{"compound": "hydroxylated (-111) surface of monoclinic HfO2 with 2.3 terminal OH/nm² and 2.3 bridging OH/nm²", "system": "band of the bend of OH bonded to two Hf (the 2nd highest in wavenumber of 4 such; one mode per cell) at the reacting site after the step O-H* + WF6 → O-WF5* + HF, 1.3 nm² cell", "method": "PBEsol", "remark": "not checked against measurements; the product may have lower forms", "integrated IR absorption intensity per cell, polarised along the surface normal [km/mol]": 1.1}
{"compound": "α-quartz SiO2(0001) slab with 4.9 HCl adsorbed per nm² of its initially bare, Si–O–Si-bridged face", "system": "1.44 nm² cell", "method": "RPBE//r2SCAN+rVV10", "remark": "a rebuilt layer, which a real surface needn't reach", "ΔE_vac vs. the unmodified surface (referenced to the potential deep in the slab) [eV]": -0.58}
{"compound": "molecular O2 at an interstitial site in a-InGaZnO4 with a reduced density of 5.53 g/cm³", "system": "at a site beside a void where it rests at charge 0 as a triplet O2 molecule, with O bonded to no metal, and O bonded to Zn at 2.38 Å, Fermi level at the conduction band minimum, against O2 gas", "method": "HSE06 (relaxed in HSE06)", "remark": "a learned potential made the glass; not checked against measurements, and a related check on crystals missed; without dispersion; one site in one model", "defect formation energy E^f[X^q] for q = 0 [eV]": 1.04, "defect formation energy E^f[X^q] for q = -1 [eV]": 0.47, "defect formation energy E^f[X^q] for q = -2 [eV]": 0.26}
{"compound": "CH4(ads) → CH3(ads) + H(ads) on Si-terminated RhSi(011) (MnP type, axes b < a < c)", "method": "harmonic transition-state theory on rev-vdW-DF2", "remark": "this method missed its lab check on barriers", "log10(k1/s⁻¹), forward step, T = 200 °C": -0.5, "log10(k1/s⁻¹), forward step, T = 300 °C": 1.3, "log10(k1/s⁻¹), forward step, T = 400 °C": 2.7, "log10 of the site-normalized backward rate constant in s⁻¹ at unit coverages, 300 °C": 0.4, "log10 of the reactive sticking probability at 300 °C": -10.1}
{"compound": "dissociation of adsorbed CCHCHCHC to adsorbed CHCHCHC and C on the Ru(0001) surface with atomic nitrogen preadsorbed at a coverage of 3.9 nm⁻²", "system": "1.02 nm² cell", "method": "optB88-vdW//rev-vdW-DF2", "remark": "the same calculation in rev-vdW-DF2 missed its lab check on clean surfaces' barriers; the layer rearranges into a higher form than its reference, and a lower one may exist; the search may have missed a lower arrangement of the layer", "barrier height from the adsorbed reactant to the transition state [eV]": 1.84, "reverse activation energy relative to the separately adsorbed products [eV]": 0.64, "ETS(covered) − ETS(clean), both relative to the gas phase [eV]": 1.18}
{"compound": "gas-phase ion-pair formation e⁻ + AsH2(OEt) → AsH(OEt)⁺ + H⁻ + e⁻", "method": "r2SCAN-D4//ωB97X-D3(BJ)", "remark": "not checked against measurements", "thermochemical reaction threshold ΔE(0 K) [eV]": 10.06}
{"compound": "amorphous oxide with a metal composition of In:Ga:Zn = 2:1:1", "system": "In atom (bonded to 5 O; to 6 O without the defect; 3.25 Å from the defect) at interstitial H (charge -1; as H on metal; nearest metals In at 1.7 Å, In at 2.1 Å, Zn at 2.5 Å, In at 3.2 Å and In at 3.4 Å)", "method": "LAK on r2SCAN geometries", "remark": "such values missed their lab check, which had only other elements; a learned potential made the glass; usually not the lowest form at this charge; includes a lasting rearrangement of the glass", "¹¹⁵In NQCC (C_Q) [MHz]": -111}
{"compound": "thermal ALD of molybdenum films on Mo(110) from Mo(C6H6)2, with H2O2 as the second reactant", "system": "doses: 10 Pa for 2 s then 100 Pa for 10 s, with 5 s purges", "method": "a mean-field microkinetic model on r2SCAN+rVV10//rev-vdW-DF2 (worse than guessing on published processes)", "remark": "this model missed its lab check; the model has no sink for the precursor's carbon, so any that stays limits growth; saturation is unsure, as dense layers rebuild the surface; no growth of Mo, with solid MoO2 favoured; that may be false, as this functional puts deposition too far uphill; the lack of growth may be false, as a ligand can't leave in the model", "net areal density of Mo atoms added per cycle at 100 °C [atoms/nm²]": 0.00, "net areal density of Mo atoms added per cycle at 200 °C [atoms/nm²]": 0.00, "net areal density of Mo atoms added per cycle at 300 °C [atoms/nm²]": 0.00}
{"compound": "β-Ga2O3", "space_group": "C2/m", "system": "P on O's site, charge +2, spin 1/2, on the O site with 3 Ga at a mean 1.91 Å, about C1 symmetry, nucleus: P with 1 O at 1.64 Å and 2 Ga at 2.24 to 2.38 Å, part of the defect and with the most spin", "method": "PBEsol on HSE06 geometries", "remark": "this charge is never the stable one", "atomic spin population (Voronoi partitioning) [electrons]": 0.528}
{"compound": "amorphous InZnO_x (In/Zn = 1/1)", "system": "Zn atom (bonded to 4 O; 3.83 Å from the defect) at an O vacancy (charge 0; the missing O was bonded to 3 In and 1 Zn; nearest metals Zn at 1.9 Å, In at 2.1 Å, In at 2.2 Å, In at 2.7 Å and Zn at 3.3 Å)", "method": "r2SCAN", "remark": "not checked against measurements; a learned potential made the glass; the structure isn't a minimum in HSE06; it may ionize in a larger cell; with the core hole its sign may differ", "ΔEB(Zn 1s, initial state) with respect to the pristine-film Zn average [eV]": 0.01, "initial-state ΔBE(Zn 1s) vs. the same atom without the defect [eV]": 0.04}
{"compound": "TeF5 + F⁺ + 2e⁻ channel in the electron ionization of gas-phase TeF6", "method": "r2SCAN-D4//ωB97X-D3(BJ)", "remark": "not checked against measurements", "thermochemical reaction threshold ΔE(0 K) [eV]": 21.68}
{"compound": "gaseous CrCp", "system": "name: (cyclopentadienyl)chromium", "method": "binary-encounter-Bethe (BEB) theory on Hartree-Fock orbitals with an ωB97M-V threshold", "remark": "not checked against measurements; Hartree-Fock's electronic state may differ from DFT's", "electron collisional ionisation rate coefficient in a Maxwellian plasma with kT_e = 2 eV [m³/s]": 1.7e-15, "electron collisional ionisation rate coefficient in a Maxwellian plasma with kT_e = 3 eV [m³/s]": 7.7e-15, "electron collisional ionisation rate coefficient in a Maxwellian plasma with kT_e = 5 eV [m³/s]": 3.2e-14, "electron collisional ionisation rate coefficient in a Maxwellian plasma with kT_e = 10 eV [m³/s]": 1.2e-13}
{"compound": "2H-aluminum nitride", "system": "Ga_Al-O_N pair, in its lowest form at each charge", "method": "r2SCAN", "remark": "not checked against measurements", "lowest eigenvalue of the elastic dipole tensor in charge state +1, with the Fermi level at the VBM (positive for lattice expansion) [eV]": -1.9, "intermediate principal component of the defect elastic dipole in charge state +1, Fermi energy at the valence-band maximum, positive for a defect that expands the host [eV]": -1.5, "P1 in the +1 charge state for EF = Ev (elastic dipole principal values ordered P1 ≥ P2 ≥ P3, positive for dilatation of the crystal) [eV]": 7.7}
{"compound": "aqueous cleavage of the Si-N bond of Si(NH2)2-NH in the ring Si(NH2)2NH(SiH2NH) (a cluster model of silicon nitride) by HF with H3O⁺", "system": "3 further explicit waters, etchant at 1 mol/L, its parts already together, associative path", "method": "ωB97M-V/SMD//B3LYP-D4", "remark": "this method missed its lab check", "product complex (PC) electronic energy relative to infinitely separated reactants [kJ/mol]": -323.8}
{"compound": "aqueous oxidation of the Si-C bond of Si(OH)3-CH3 (a cluster model of a low-k organosilicate) by peracetic acid", "system": "3 further explicit waters, etchant at 1 mol/L, multistep oxidation", "method": "ωB97M-V/C-PCM//B3LYP-D4", "remark": "this method missed its lab check; probably too high, as this functional overestimates saddles with a long O-O bond", "activation free energy at 25 °C (largest rise from the reactants or any earlier minimum) [kJ/mol]": 171.7, "log10 of the per-bond transition state theory rate in s⁻¹ at 25 °C in 1 M etchant": -17.3}
{"compound": "reaction Ti(NH2)CpCl2* → Ti(HCl)Cp(NH)Cl* on N/Ti-terminated TiN(100)", "method": "harmonic transition-state theory on r2SCAN+rVV10//rev-vdW-DF2", "remark": "the same calculation in rev-vdW-DF2 missed its lab check on barriers; no saddle, and the path may rise further", "log10(k1/s⁻¹), forward step, T = 200 °C": -31.9, "log10(k1/s⁻¹), forward step, T = 300 °C": -23.4, "log10(k1/s⁻¹), forward step, T = 400 °C": -17.4}